orthorhombic ordered LaAl1.5In0.5 in #25, (001) in-plane biaxial strain of -2% | PBEsol | N(E) within ~0.2 eV of EF 0.526 states/eV per atom | total energy per atom referenced to zero strain 8.598 meV per atom | half-trace of the in-plane stress tensor (compression negative) -2.873 GPa
orthorhombic TiNbMo2 in #44 | r2SCAN | N(E) within ~0.2 eV of EF 0.821 states/eV per atom | average band velocity magnitude at EF 4.307 10⁵ m/s